Calculated properties

Calculations on an O atom (bonded to C and Zr; one of 4 alike) of intact adsorbed Zr(OMe)4 on hydroxylated α-Al₂O₃(0001) surface with 15.3 bridging OH groups per nm² (surface coverage 0.73 nm⁻²) with r²SCAN ΔSCF on r²SCAN+rVV10 geometries (remark: its lab check passed, but had no case like this) yield a core-level O 1s binding energy (from the vacuum level of the adsorbate-free surface, calibrated to one measured line) of 534.79 eV, a core-level O 1s binding-energy shift (relative to the substrate's own line) of 0.55 eV, an initial-state part of the O 1s shift (relative to the substrate's own line) of 0.40 eV and a final-state (screening) part of the O 1s shift (relative to the substrate's own line) of 0.15 eV. Calculations on a surface O atom (bonded to 3 Hf, and to Ta of the adsorbate; 0.3 Å below the adsorbate-free surface's top heavy atom) beside the adsorbed product of the step Ta(NMe2)5 → Ta(NMe2)4* + NMe2* on clean monoclinic HfO₂(1̄11) slab (surface coverage 0.76 nm⁻²) with r²SCAN ΔSCF on r²SCAN+rVV10 geometries (remark: its lab check passed, but had no case like this; the product may have lower forms) yield a core-level O 1s binding energy (from the vacuum level of the adsorbate-free surface, calibrated to one measured line) of 535.68 eV, a core-level O 1s binding-energy shift (relative to the substrate's own line) of 0.20 eV, an initial-state part of the O 1s shift (relative to the substrate's own line) of 0.36 eV and a final-state (screening) part of the O 1s shift (relative to the substrate's own line) of -0.16 eV. Calculations on a surface O atom (bonded to Si, and to Sc of the adsorbate; 0.4 Å below the adsorbate-free surface's top heavy atom) beside the adsorbed product of the step O-Sc(C5H5)2* + O3 → O-Sc(C5H5)(C5H5O3)* (earlier: ScCp3 binds at O-H and loses Cp as CpH) on α-cristobalite SiO₂(101) with 4.9 Q³ silanols/nm² (surface coverage 0.61 nm⁻²) with HSE06 ΔSCF on r²SCAN+rVV10 geometries (remark: its lab check passed, but had no case like this; the product may have lower forms) yield a core-level O 1s binding energy (from the vacuum level of the adsorbate-free surface, calibrated to one measured line) of 535.96 eV and a core-level O 1s binding-energy shift (relative to the substrate's own line) of -1.99 eV. Calculations on an O atom (bonded to H and C; donating an H bond to O) of intact adsorbed tBuCOOH on hydroxylated (1̄11) surface of monoclinic ZrO₂ with 4.5 bridging OH groups per nm² (surface coverage 0.75 nm⁻²) with r²SCAN ΔSCF on r²SCAN+rVV10 geometries (remark: its lab check passed, but had no case like this; at best metastable, as a reacted form is lower) yield a core-level O 1s binding energy (from the vacuum level of the adsorbate-free surface, calibrated to one measured line) of 538.15 eV, a core-level O 1s binding-energy shift (relative to the substrate's own line) of 3.49 eV, an initial-state part of the O 1s shift (relative to the substrate's own line) of 1.94 eV and a final-state (screening) part of the O 1s shift (relative to the substrate's own line) of 1.55 eV. Calculations on a surface O atom (bonded to 2 Ga, and to Al of the adsorbate; level with the adsorbate-free surface's top heavy atom) beside reacted AlMe2Cl (split into CH3AlCl (on Ga and O) and CH3 (on Ga)) on bare (010)-oriented β-Ga₂O₃ surface (surface coverage 0.73 nm⁻²) with r²SCAN ΔSCF on r²SCAN+rVV10 geometries (remark: its lab check passed, but had no case like this; the surface is metastable, as it has a lower form; other products may be lower) yield a core-level O 1s binding energy (from the vacuum level of the adsorbate-free surface, calibrated to one measured line) of 536.80 eV, a core-level O 1s binding-energy shift (relative to the substrate's own line) of 0.46 eV, an initial-state part of the O 1s shift (relative to the substrate's own line) of 0.26 eV and a final-state (screening) part of the O 1s shift (relative to the substrate's own line) of 0.20 eV. With PBEsol ΔSCF on r²SCAN+rVV10 geometries, we obtain for a surface O atom (bonded to H and 3 Zn; level with the adsorbate-free surface's top heavy atom) beside the adsorbed product of the step MeOH → OMe* + H* (MeOH dissociates at a bond to H) on bare w-ZnO(101̄0) (surface coverage 0.75 nm⁻²) (remark: the product may have lower forms) a core-level O 1s binding energy (from the vacuum level of the adsorbate-free surface, calibrated to one measured line) of 537.50 eV and a core-level O 1s binding-energy shift (relative to the substrate's own line) of 1.89 eV.